Computed values

GaMn5V4 (P4/mmm, No. 123) | r²SCAN (remark: metallic, and in good metals electrons carry most of the heat) | B/G ratio: 1.16 | longitudinal elastic wave velocity (v_l): 5.53 km/s | shear wave velocity: 3.50 km/s | average sound velocity: 3.85 km/s | T_D: 480 K | minimum lattice thermal conductivity: 1.2 W m⁻¹ K⁻¹